formula	symmetry	system	functional	result
Cd2Hf	P6_3/mmc	-	GGA-PBEsol	N(E) within ~0.4 eV of EF 0.957 states/eV per atom
Au4Cu2Pd3Sb3	P3m1	-	DFT-LDA	N(E) within ~0.4 eV of EF 0.500 states/eV per atom
ordered ZrSe1.25S0.75	Cm	using the Mo4Se5S3 cell parameters	rev-vdW-DF2	N(E) within ~0.4 eV of EF 0.563 states/eV per atom
Co8Nb2TaTi	R3m	biaxially strained by +3% in the (0001) plane, cell otherwise fixed	r2SCAN meta-GGA	N(E) within ~0.4 eV of EF 1.461 states/eV per atom; strain energy per atom 36.69 meV per atom; mean in-plane stress (negative in compression) 15.25 GPa